First-principles data

- GePb2C3 (space group #156): r2SCAN+rVV10 (remark: doubtful: it includes the strain energy of another functional's geometry) formation energy 1.4 eV/atom
- Tl2ZnTiS4 (space group #12): MACE-MPA-0 (machine-learned potential) formation energy -0.7 eV/atom
- γ′-Fe4C (space group Pm-3m), spins ferromagnetic: GGA-PBE formation energy 0.1 eV/atom
- Ta2O5 (space group I4/mmm), at 1.5 GPa: HSE06@PBE calculated band gap 3.5 eV; vs experiment: Ta2O5 (phase not stated) at ambient pressure: band gap = 4.0 eV (approximate)
- GeSiO4 (space group #65), +1% axial strain in the [100] direction: rigid-ion Morse (force field) energy relative to the unstrained cell 0.925 meV/atom, uniaxial stress, positive in tension 3.287 GPa
- alpha-NaH2N, +4.5% axial strain in the [001] direction: mBJ mean electron effective mass 0.64 m_e
- VHfTaS6 (space group #156): PBE+D3(BJ) net magnetic moment 0.1 μB/atom
- Sc2AlN3 (space group C2/c): GGA-PBEsol volume 10 Å³/atom